First-principles data

- initially bare Si(100), with buckled dimers (p(2×2)), after adsorbing 10.2 Br per nm², 1.18 nm² cell: r²SCAN+rVV10 (remark: a rebuilt layer, which a real surface needn't reach) mean q_Bader(Si) before modification, lifted surface Si bonded to 3 added Br atoms -0.36 e, mean Bader charge on the modified surface, lifted Si bonded to 3 added Br 1.95 e
- wurtzite-type Al0.83Sc0.17N with yttrium substituted on 16.7% of the cation sites, zero pressure, one Al32Sc8Y8N48 SQS, single-domain state: r²SCAN+rVV10 clamped-ion piezoelectric stress constant e33 -0.50 C m⁻², internal-relaxation part of the piezoelectric stress coefficient e33 2.75 C m⁻², C33 (clamped-ion) 360 GPa
- transformation of Ge(OH)3(OGeF(OH)2) into P(O)(OH)2(OGeF(OH)2) by aqueous H3PO4 with Ge(OH)4 as the by-product, 1 mol dm⁻³ in pure water, undissociated forms, no explicit solvent: r²SCAN-D4/SMD//B3LYP-D4 (remark: checked against only a few measurements) Gibbs free energy of reaction at 25 °C 2.9 kJ mol⁻¹
- AlH(CH3)2/RhAl(110) with mixed Al/Rh termination: rev-vdW-DF2 (remark: a bond is so stretched that an adsorbate may be little more than its pieces) shortest Al–Rh bond length between adsorbate and surface 2.62 Å, shortest bond from adsorbate Al to surface Al 3.01 Å, shortest H–Rh bond length between adsorbate and surface 1.64 Å, internal Al-C bond length of the adsorbate 1.99 Å
- H-covered Si0.25Ge0.75(001), 2×1 reconstructed, reaction H* + H* → H2(g) (recombinative desorption) at neighbouring atoms of two dimers in one row (Si-H and Si-H), 2.51 nm² surface cell: RPBE//r²SCAN+rVV10 (remark: r2SCAN+rVV10 missed its lab check on barriers; one random arrangement of the alloy) barrier height 2.15 eV, E_a,rev (from adsorbed products) 0.04 eV, ΔE‡_overall, largest rise from any state to a subsequent one, desorption step included 2.15 eV
- clean TiN(100), reaction Hf(NMe2)4 → C8H23HfN4* + H* (by C-H scission, on the surface's metal atoms; Hf(NMe2)4 = tetrakis(dimethylamido)hafnium), 1.16 nm² supercell: RPBE//r²SCAN+rVV10 (remark: r2SCAN+rVV10 missed its lab check on barriers; crowded by its periodic images) surface reaction barrier starting from the adsorbed state 1.19 eV, TS energy relative to separated reactants 1.87 eV
- (010) surface of fluorinated β-Ga2O3, 11.6 F atoms/nm², ligand transfer F* + Zn(C2H5)2 → C2H5* + ZnF(C2H5), which hands C2H5 to a top Ga atom (originally bonded to 3 F and 2 O), 1.37 nm² surface cell: r²SCAN+rVV10 (remark: this method missed its lab check on barriers; no saddle was found; the barrier from the intact adsorbed state is unknown; the surface is metastable, as it has a lower form) reaction barrier with respect to the path's starting point 0.00 eV
- O-vacancy defect with H and F added, near the a-HfO2/a-InGa3Zn2O8 heterointerface, z = 0.2 Å into amorphous HfO2, with z = 0 at interface 1: DFT-r2SCAN (remark: one site in one model; this method missed its lab check) O-H bond distance, charge state +2 0.973 Å, harmonic O-H bond-stretching frequency, q = +2 3615 cm-1, anharmonic ν̃(O–H) stretch, charge state +2 3419 cm-1, harmonic O–D stretching frequency, charge state +2 2632 cm-1, anharmonic O-deuterium stretching vibrational frequency in the +2 charge state 2528 cm-1
- monoclinic (P21/c) ZrO2 with Sc on 12.5% of the cation sites and F on 6.25% of the anion sites, stress-free, one quasi-random Zr28Sc4O60F4 cell: DFT-r2SCAN (remark: not checked against measurements) mean optical dielectric constant 4.67
- gaseous InMe(O2CH), name: (formato)(methyl)indium: r²SCAN-D4//ωB97X-D3(BJ) (remark: not checked against measurements) first vertical ionization energy 7.84 eV, adiabatic ionization energy (AIE) 6.86 eV, EA_v 1.30 eV, adiabatic electron affinity EA_ad 1.79 eV, anion vertical electron detachment energy (VEDE) 2.19 eV
- gaseous GaMeEt, name: ethyl(methyl)gallium: binary-encounter-Bethe (BEB) theory on Hartree-Fock orbitals with an ωB97M-V threshold (remark: not checked against measurements) electron-impact TICS at 8 eV 0.222 Å², electron-impact TICS at 10 eV 0.636 Å², electron-impact TICS at 12 eV 1.19 Å², electron-impact TICS at 15 eV 2.26 Å², electron-impact TICS at 20 eV 4.99 Å², electron-impact TICS at 30 eV 8.66 Å²
- amorphous HfO2 with 6.7 OH per nm², HfCl4 adsorbed on a full inhibitor layer of butylamine (bound by BuNH2 + OH* → C4H10N* + H2O; 4.2 per nm²), 1.19 nm² cell, gas at 10 Pa: transition-state theory on rev-vdW-DF2//r²SCAN+rVV10 (remark: not checked against measurements; it binds more strongly between the inhibitors; one patch of a glass that a learned potential made; rates may be too high at low temperature; with estimated vibrations) log10 θ_eq of the intact molecule at 250 °C, neglecting reactions -10.9
- planar-constrained layered hexagonal phase of AlN with yttrium occupying entire c-axis columns at a cation fraction of 8.33%, relaxed lattice, Al44Y4N48 simulation cell: r²SCAN+rVV10 effective coordination number around Al 4.3, mean bond distance of Al to its bonded neighbours 1.950 Å, effective coordination number around Y 5.0, mean bond distance of Y to its bonded neighbours 2.176 Å, effective coordination number around N 4.3, mean bond distance of N to its bonded neighbours 1.961 Å
- unsupported 12-cation-layer slab model of the (10-10) surface of α-Al2O3 (corundum, R-3c), indexed in a 4.8 × 4.8 × 13.0 Å basis, double-sided H2O adsorption, 3 per side per 62 Å² cell: r²SCAN+rVV10 (remark: not checked against measurements) average Bader charge per cation in cation layer 1 from each surface, both sides averaged 2.50 e, average Bader charge per cation in cation layer 2 from each surface, both sides averaged 2.51 e, average Bader charge per cation in cation layer 3 from each surface, both sides averaged 2.52 e, average Bader charge per cation in cation layer 4 from each surface, both sides averaged 2.52 e, average Bader charge per cation in cation layer 5 from each surface, both sides averaged 2.52 e, average Bader charge per cation in cation layer 6 from each surface, both sides averaged 2.52 e
- clean Mo(110) surface, reaction Mo(PhEt)2 → C16H19Mo* + H* (by C-H scission; Mo(PhEt)2 = bis(ethylbenzene)molybdenum) at a full inhibitor layer of acetic acid (bound by AcOH → C2H3O* + O* + ½ H2; 3.9 per nm²), 1.54 nm² supercell: r²SCAN+rVV10 atoms-in-molecules (AIM) charge of the reacting Mo atom at the transition state 0.21 e, atoms-in-molecules (AIM) charge of the reacting C atom at the transition state -0.38 e, atoms-in-molecules (AIM) charge of the reacting H atom at the transition state -0.27 e
- a-InGaZnO4 (cooling rate 270 K/ps), Zn atom (bonded to 3 O; 2.30 Å from the defect) at interstitial H (charge +1; as a hydroxyl; nearest metals Zn at 2.3 Å, Zn at 2.4 Å, Ga at 2.5 Å, Ga at 2.8 Å and In at 3.2 Å): DFT-r2SCAN (remark: such values missed their lab check; a learned potential made the glass) ⁶⁷Zn quadrupolar coupling constant C_Q 54.4 MHz, η_Q 0.40
- reaction Ru(CH3)Cp(CO)2(g) + 3 HCHO(g) → Ru(s) + 3 C2H2(g) + 5 CO(g) + 4 H2(g): rev-vdW-DF2 (remark: this method missed its lab check, putting depositions too far uphill) ZPE-uncorrected reaction energy (electronic energies only) 9.72 eV, reaction Gibbs energy at 200 °C with all gaseous species at partial pressures of 1 bar 3.27 eV, reaction Gibbs energy at 300 °C with all gaseous species at partial pressures of 1 bar 2.15 eV, reaction Gibbs energy at 400 °C with all gaseous species at partial pressures of 1 bar 1.02 eV
- 2L H-MoTe2 (parallel, AbA BcB), anions in capital letters, lowest plane first, gate-doped equally from both sides, carrier distribution at 300 K, atoms not allowed to move, steps give the vacuum over the slab relative to that under it, both extrapolated to the plane equidistant from the topmost and bottommost atoms: rev-vdW-DF2 (remark: the same calculation in r2SCAN+rVV10 missed its lab check) step in electrostatic potential with 3×10¹³ free holes per cm² -25.8 mV, step in electrostatic potential with 1×10¹³ free holes per cm² -44.0 mV, step in electrostatic potential with 0.3×10¹³ free holes per cm² -53.5 mV, electrostatic potential difference across the undoped stack -58.3 mV, electrostatic potential step at n_e = 0.3×10¹³ cm⁻² -54.2 mV, electrostatic potential step at n_e = 1×10¹³ cm⁻² -45.8 mV
- amorphous SiO2 surface bearing 4.1 OH groups per nm², reaction O-H* + SiMe2Cl2 → O-SiMe2Cl* + HCl (SiMe2Cl2 = dichlorodimethylsilane), 1.45 nm² supercell: rev-vdW-DF2//r²SCAN+rVV10 (remark: not checked against measurements; one patch of a glass that a learned potential made; the reference surface relaxed to a lower form; the slab has a lower form) reaction energy from the separated reactants to the adsorbed products -0.58 eV, ΔE_rxn (separated reactants → separated products) -0.32 eV, product desorption energy 0.25 eV
- dissociation of an isolated TaHCl4 molecule into TaHCl3 and Cl⁻ upon capture of a free electron: r²SCAN-D4//ωB97X-D3(BJ) (remark: not checked against measurements) thermochemical reaction threshold ΔE(0 K) 0.55 eV
- pseudomorphic Os on Al(110), 1 monolayer: r²SCAN+rVV10 (remark: the first layer mixes with or tears the substrate; includes a change of the substrate itself) work function 4.49 eV, minimum interatomic distance between the first monolayer and substrate Al 2.49 Å, Bader atomic charge averaged over the first layer -3.01 e, absolute Hirshfeld spin moment per atom of the top layer 0.00 μ_B, top-layer ε_d relative to E_F -1.39 eV
- thermal ALD of CuAl2 on Al-terminated θ-CuAl2(001) from Cu(P(CH3)3)Cp, then Al(CH3)3, then H2, doses: 10 Pa for 2 s then 100 Pa for 10 s then 100 Pa for 10 s, with 5 s purges: a mean-field microkinetic model on RPBE//rev-vdW-DF2 (worse than guessing on published processes) (remark: this model missed its lab check; the precursor already loosens a ligand as it lands; the model has no sink for the precursor's carbon, so any that stays limits growth; saturation is unsure, as dense layers rebuild the surface; no growth of CuAl2, with solid C favoured; that may be false, as this functional puts deposition too far uphill; the co-reactant alone keeps depositing its own metal; not yet steady) net Al gain per ALD cycle at a substrate temperature of 300 °C 0.21 atoms/nm², net Cu gain per ALD cycle at a substrate temperature of 300 °C 0.14 atoms/nm²
- amorphous oxide with a metal composition of In:Ga:Zn = 3:1:2, O atom (bonded to 3 Ga; 3.58 Å from the defect) at an O vacancy holding one H (charge -1; as H on metal; the missing O was bonded to 2 In and 2 Zn; nearest metals In at 1.3 Å, In at 1.7 Å, In at 2.8 Å, Zn at 3.8 Å and Ga at 3.8 Å): LAK on r²SCAN geometries (remark: such values missed their lab check; a learned potential made the glass; metals trap two of the electrons, and in HSE06 such forms are almost never as stable as charge +1) ¹⁷O quadrupole coupling constant (C_Q) 5.53 MHz
- La3 Pd5 Si1 (Imma), r2SCAN-relaxed structure, a < c < b: PBEsol + Boltzmann transport with a constant relaxation time (remark: the same calculation in r2SCAN missed its lab check on Hall coefficients for a constant mean free path) ordinary Hall coefficient R_0 at 295 K in a weak field parallel to a (negative for electron-like carriers) -7.86 ×10⁻¹⁰ m³/C, low-field ordinary Hall constant at 295 K for a field applied along the b direction (positive if hole-like) -6.47 ×10⁻¹⁰ m³/C, ordinary weak-field Hall coefficient at 295 K with the field along the c axis (negative for electron-like carriers) -10.0 ×10⁻¹⁰ m³/C, low-field ordinary Hall constant at 295 K, averaged over field directions (positive if hole-like) -8.12 ×10⁻¹⁰ m³/C